Calculated properties

r2SCAN run on Ru GB diffusion in fcc Cu (along the Σ3(112)[1-10] STGB) (remark: this method missed its lab check) finished: Ru_Cu–V_Cu pair migration barrier along [1-10] = 0.73 eV, Ru_Cu–V_Cu pair migration barrier along [11-1] = 1.06 eV, migration energy of the Ru interstitial or interstitialcy along [11-1] = 1.03 eV